Calculated properties

formula	symmetry	functional	E_f [eV/atom]
YMgPt	Pnma	r2SCAN meta-GGA	-1.02
RhPd6Zn5	Cmmm	r2SCAN meta-GGA	-0.47
K2BaThO4	P2/m	r2SCAN meta-GGA	-2.77
C15H16O2S	P-1	r2SCAN+rVV10	-0.15
monoclinic Pd6CuSb (palladium copper antimonide)	C2/m	r2SCAN meta-GGA	-0.25
BaSrPdO4	I4mm	r2SCAN meta-GGA	-2.00
triclinic Br1 Cl8 K2	P-1	r2SCAN+rVV10	-0.89
YMg2Pt9	R-3m	r2SCAN meta-GGA	-0.67